Simulation summary

* monoclinic MnPd10 (C2/m), (100) face, 13.4 Å thick: r2SCAN+rVV10 work function 4.8 eV
* tetragonal MnCoGa (I4mm), (110) face, 4.2 Å thick: HSE06 (remark: doubtful) work function 4.7 eV
* monoclinic Ag8In3 (C2/m), (110) face, 3.7 Å thick: LDA work function 4.5 eV
* orthorhombic Ta5W (Cmmm), (100) face, 13.8 Å thick: PBEsol work function 4.8 eV
* orthorhombic NpPt (Cmcm), (010) face, 15.4 Å thick: PBEsol work function 3.1 eV
* tetragonal Y2ScIn2 (P4/mbm), (100) face, 3.9 Å thick: PBEsol work function 3.4 eV
* tetragonal Hf2Pt2InSb (I-42d), (110) face, 6.7 Å thick: HSEsol work function 4.4 eV
* Ti3InN (C2/m), (100) surface, 8.9 Å film: HSE06 work function 4.0 eV
* MnFe4Ni (Amm2), (010) surface, 7.1 Å film: HSE06 (remark: doubtful) work function 3.6 eV
* tetragonal Ni3Sb (I4/mmm), (100) face, 9.2 Å thick: LDA work function 4.8 eV
* monoclinic Ag4Cu (C2/c), (001) face, 9.2 Å thick: HSE06 work function 4.4 eV
* orthorhombic NbSe5 (Cmcm), isolated sheet, 2 monolayers: rVV10 (remark: doubtful) work function 4.5 eV
* tetragonal WRh2Cu (I4/mmm), (100) face, 3.9 Å thick: PBEsol work function 5.1 eV
* monoclinic Pt3Cu4 (C2/m), (100) face, 10.4 Å thick: SCAN+rVV10 work function 4.9 eV
* rhombohedral Ru6Pt (R-3m), (0001) face, 15.4 Å thick: SCAN+rVV10 work function 5.2 eV
* rhombohedral Pt3Cu (R-3m), (11-20) face, 8.2 Å thick: r2SCAN+SOC work function 5.1 eV
* LaPd4In2, film with its surfaces parallel to the (101) planes, approximately 9 Å thick, indexed in the ordered unit cell, with Ga on the outermost In sites: N12 work function 4.0 eV
* rhombohedral CrWN2 (R3m), (11-20) face, 7.1 Å thick: HISS (remark: not the ground state; doubtful: this k-mesh is coarse for a metal) work function 4.3 eV
* tetragonal CoAlGe (P4/nmm), (100) face, 11.7 Å thick: rVV10+SOC (remark: doubtful) work function 4.8 eV
* triclinic InSnSe3 (P-1), (001) face, 14.4 Å thick: HSE06 work function 5.3 eV
* Nb2Mo3S7Se3, neutral Nb-on-Se antisite defect (NbSe) (site 2 of 3) in a sheet, supercell of 30 atoms: LDA (remark: doubtful) work function 5.9 eV
* Pd2NiTe4 (C2/m), (110) surface, 7.6 Å film: HSE06 work function 4.9 eV
* trigonal Cr2PdTe6 (P-31m), isolated sheet, 2 monolayers: LDA work function 5.1 eV
* tetragonal Sr3Mg2 (P4/mmm), (101) face, 12.3 Å thick: HSE06 work function 2.8 eV